| compound | symmetry | system | functional | density of states within about 0.4 eV of the Fermi level [states/eV per atom] |
|---|---|---|---|---|
| Sr3ZnN | R-3m | Al substituting for Zn, 1 in 7 | HSEsol | 0.568 |